Calculations on a P_i× center in GaBP2 in P3m1, trigonal (36-atom cell) with PBEsol (remark: doubtful) yield a total magnetic moment per cell of 0.245 μB and a maximum site-projected spin moment of 0.041 μB.

With r2SCAN, we obtain for a B_S center in strontium sulfite in P21/m, monoclinic (1 in 6) a total magnetic moment per cell of 1 μB and a maximum site-projected spin moment of 0.189 μB.

Calculations on a neutral N vacancy in wurtzite AlN in P63mc (under +2.4% of biaxial strain in the (0001) plane, 48-atom cell) with PBEsol yield a total magnetic moment per cell of 1 μB and a maximum site-projected spin moment of 0.025 μB.

With HSE06, we obtain for a W_Se× center (site 1 of 3) in W3MoSe6Te2 in P-6m2, hexagonal (36-atom cell) (remark: doubtful) a total magnetic moment per cell of 0.500 μB and a maximum site-projected spin moment of 0.240 μB.